Simulation summary

BaMg6Al2 (P4/mmm) by HSEsol -> compression modulus 39 GPa
Pt5PdCo2Ni4 (Imm2) by PET-OMat-S (machine-learned potential) -> compression modulus 193 GPa
NaRuO3 (C2/m) by MACE-MPA-0 (machine-learned potential) (remark: doubtful: it relaxed to a cell whose proportions differ from the given one's by over 8%) -> compression modulus 65 GPa
NaTl3Br4 (Cmmm) by MACE-MPA-0 (machine-learned potential) -> compression modulus 19 GPa
Mg2Y4MnCrB2 (I4/mmm) by r2SCAN meta-GGA -> compression modulus 66 GPa
Au4Cu3 (I4/mmm) by DFT (PBEsol) -> compression modulus 170 GPa
RbLi2AcBi2 (C2/m) by r2SCAN meta-GGA -> compression modulus 23 GPa
Ag4Hf2S4TeSe (Cm) by PET-OMAD-S (machine-learned potential) -> compression modulus 37 GPa
Pd5Se (P-1) by PET-OMat-S (machine-learned potential) -> compression modulus 145 GPa
Ti2V2AlN3 (P63/mmc) by PET-OMAD-S (machine-learned potential) -> compression modulus 208 GPa
Cu3AgGe2S6 (P1) by PET-OMAD-S (machine-learned potential) -> compression modulus 77 GPa
CaPd4Bi2 (P42/mnm) by DFT (PBEsol) -> compression modulus 102 GPa
Ba3Hf3As2P4 (P-1) by r2SCAN meta-GGA -> compression modulus 74 GPa
Ti2CO (I41/amd) by DFT (PBEsol) -> compression modulus 244 GPa
Zr2FePtSb2 (I-42d) by MACE-MPA-0 (machine-learned potential) -> compression modulus 151 GPa
B4CO4 (I-4) by DFT (PBEsol) -> compression modulus 258 GPa